Computed values

[r2SCAN ΔSCF on r2SCAN+rVV10 geometries] bare monoclinic HfO2(-111), F atom (bonded to Si, and to Hf of the surface; F-Si 1.80 Å, F-surface Hf 2.19 Å) of intact adsorbed SiF4, coverage 0.76 per nm² (remark: its lab check passed, but had no case like this; at best metastable, as a reacted form is lower): binding energy E_b of the fluorine 1s level with respect to the vacuum level of the surface without adsorbates (calibrated to one measured line) = 690.82 eV